formula  theory  remark  result
a-Ti0.48Al0.4Hf0.12O1.8  r2SCAN+rVV10  a learned potential made the glass  gravimetric density 4.413 g cm⁻³; Young's modulus 135 GPa; avg. CN of cations 5.32; average bond length 1.918 Å; formation energy -3.32 eV atom⁻¹
a-Ge0.32As0.11Te0.57  r2SCAN with HSE06's shift  a learned potential made the glass; this method failed a lab check: Tauc gap, between like materials  computed Tauc band gap 0.467 eV
amorphous As50Te26Se24  r²SCAN  a learned potential made the glass  DC dielectric constant 18.3
amorphous La66Hf34 oxide  r2SCAN+rVV10  a learned potential made the glass  gravimetric density 7.231 g cm⁻³; Young's modulus 102 GPa; avg. CN of cations 6.56; average bond length 2.360 Å; formation energy -3.74 eV atom⁻¹
Fe0.64Ta0.2B0.16 amorphous alloy  r²SCAN  a learned potential made the glass  gravimetric density 10.21 g cm⁻³; mean coordination 12.2; average bond length 2.574 Å; formation energy 0.0340 eV atom⁻¹
a-Hf0.56Zr0.39Al0.05O1.975  r2SCAN+rVV10  a learned potential made the glass  gravimetric density 7.628 g cm⁻³; Young's modulus 145 GPa; avg. CN of cations 6.40; average bond length 2.108 Å; formation energy -3.68 eV atom⁻¹
a-Hf0.49Ge0.36Al0.15O1.925  r2SCAN with HSE06's shift  a learned potential made the glass  computed Tauc band gap 5.11 eV; n at 633 nm 1.914
amorphous Ti38Al30Si17Nb15 oxide  r²SCAN  a learned potential made the glass  DC dielectric constant 15.5
a-Si–B–N (62 at.% Si, 7 at.% B and 31 at.% N, mass density 2.589 g cm⁻³)  r2SCAN+rVV10  a learned potential made the glass  Young's modulus 164 GPa; mean coordination 3.65; average bond length 2.017 Å; formation energy -0.384 eV atom⁻¹; hydrostatic pressure -0.43 GPa
a-Ga0.05Ge0.06As0.27S0.62  r2SCAN+D3  a learned potential made the glass  formation energy -0.183 eV atom⁻¹
a-Si0.31C0.53O0.1H0.06 (mass density 2.655 g cm⁻³)  r2SCAN+rVV10  a learned potential made the glass  Young's modulus 217 GPa; average bond length 1.762 Å; formation energy -0.0778 eV atom⁻¹; hydrostatic pressure 2.5 GPa
a-AlSiOxNy (Al:Si = 66:34, O:N = 84:16)  r²SCAN  a learned potential made the glass  DC dielectric constant 7.22
amorphous Mg50Al28Si22 oxide  HSE06  a learned potential made the glass  computed band gap Eg including band-tail states 5.07 eV
a-Hf0.59Ta0.36Zr0.05O2.18  r2SCAN with HSE06's shift  a learned potential made the glass  computed Tauc band gap 4.87 eV; n at 633 nm 2.096
a-Al0.4Hf0.36Nb0.24O1.92  r2SCAN+rVV10  a learned potential made the glass  gravimetric density 6.035 g cm⁻³; Young's modulus 132 GPa; avg. CN of cations 5.57; average bond length 1.977 Å; formation energy -3.30 eV atom⁻¹
a-Hf0.64Si0.36O2  r2SCAN+rVV10  a learned potential made the glass  gravimetric density 6.791 g cm⁻³; Young's modulus 112 GPa; avg. CN of cations 5.43; average bond length 1.977 Å; formation energy -3.41 eV atom⁻¹
a-Ga0.3As0.06Te0.64  r2SCAN+rVV10  a learned potential made the glass  gravimetric density 5.379 g cm⁻³; Young's modulus 26.3 GPa; mean coordination 3.01; average bond length 2.673 Å; formation energy -0.194 eV atom⁻¹
amorphous Sn37In32Zn31 oxide  r2SCAN+rVV10  a learned potential made the glass  gravimetric density 6.501 g cm⁻³; Young's modulus 113 GPa; avg. CN of cations 5.39; average bond length 2.085 Å; formation energy -1.72 eV atom⁻¹
amorphous Ge45Si16Se39  r2SCAN with HSE06's shift  a learned potential made the glass  n at 1550 nm 3.617
amorphous Zn39Sn28Hf25In8 oxide  r2SCAN+rVV10  a learned potential made the glass  gravimetric density 7.122 g cm⁻³; Young's modulus 116 GPa; avg. CN of cations 5.37; average bond length 2.065 Å; formation energy -2.26 eV atom⁻¹
Co0.71W0.15B0.14 amorphous alloy  r²SCAN  a learned potential made the glass  gravimetric density 10.88 g cm⁻³; mean coordination 12.3; average bond length 2.486 Å; formation energy 0.123 eV atom⁻¹
a-HfLaAlOxNy (Hf:La:Al = 43:31:26, O:N = 69:31)  r2SCAN with HSE06's shift  a learned potential made the glass  computed Tauc band gap 3.74 eV; n at 633 nm 2.185
a-Sn0.51Zn0.35In0.14O1.58  r2SCAN+rVV10  a learned potential made the glass  gravimetric density 6.384 g cm⁻³; Young's modulus 119 GPa; avg. CN of cations 5.36; average bond length 2.062 Å; formation energy -1.71 eV atom⁻¹
a-AlLaOxNy (Al:La = 67:33, O:N = 57:43)  r²SCAN  a learned potential made the glass  DC dielectric constant 17.2
a-In0.5Zn0.3Ga0.2O1.35  r2SCAN+rVV10  a learned potential made the glass  gravimetric density 6.255 g cm⁻³; Young's modulus 102 GPa; avg. CN of cations 4.93; average bond length 2.063 Å; formation energy -1.76 eV atom⁻¹
amorphous Al54Hf26Si12La8 oxide  r2SCAN+rVV10  a learned potential made the glass  gravimetric density 5.258 g cm⁻³; Young's modulus 126 GPa; avg. CN of cations 5.14; average bond length 1.967 Å; formation energy -3.38 eV atom⁻¹
amorphous Al46Hf30Si24 oxide  r2SCAN with HSE06's shift  a learned potential made the glass  computed Tauc band gap 6.03 eV; n at 633 nm 1.768
amorphous Si87Mg13 oxynitride with 27% N  r2SCAN+rVV10  a learned potential made the glass  gravimetric density 2.632 g cm⁻³; Young's modulus 116 GPa; avg. CN of cations 4.08; average bond length 1.724 Å; formation energy -2.37 eV atom⁻¹
a-Zr0.6Si0.3Ti0.1O2  r2SCAN with HSE06's shift  a learned potential made the glass  computed Tauc band gap 4.73 eV; n at 633 nm 1.987
a-SiMgBaOxNy (Si:Mg:Ba = 56:32:12, O:N = 54:46)  r2SCAN with HSE06's shift  a learned potential made the glass  computed Tauc band gap 4.60 eV; n at 633 nm 1.803
a-SiCaOxNy (Si:Ca = 90:10, O:N = 83:17)  r2SCAN with HSE06's shift  a learned potential made the glass  computed Tauc band gap 6.16 eV; n at 633 nm 1.593
a-Hf0.63Ba0.37O1.63  r²SCAN  a learned potential made the glass  DC dielectric constant 16.5